First-principles data

Compound; Symmetry; Method; Result
hexagonal Sc5Sn3; P6_3/mcm; DFT (r2SCAN); "Sc 3d electron count per atom (filled states) 1.8; scandium 3d band centre (filled states only, Fermi level at zero) -1.47 eV; Sn 5s electron count per atom (filled states) 1.4; tin 5s band centre (filled states only, Fermi level at zero) -7.73 eV; Sn 5p electron count per atom (filled states) 3.4; tin 5p band centre (filled states only, Fermi level at zero) -2.42 eV"
monoclinic Li2Ac3Tl4; C2/m; DFT (r2SCAN); "Ac 6d electron count per atom (filled states) 2.1; actinium 6d band centre (filled states only, Fermi level at zero) -2.06 eV; Ac 5f electron count per atom (filled states) 0.3; actinium 5f band centre (filled states only, Fermi level at zero) -2.51 eV; Tl 6s electron count per atom (filled states) 1.3; thallium 6s band centre (filled states only, Fermi level at zero) -6.65 eV"